{"formula": "Be2La2O5", "sg": "#15", "case": "bromine replacing oxygen (site 3 of 4), site fraction 1/20", "xc": "DFT (PBEsol)", "net magnetic moment of the simulation cell (spin only) [μ_B]": 1, "max. atomic spin moment ms [μ_B]": 0.144}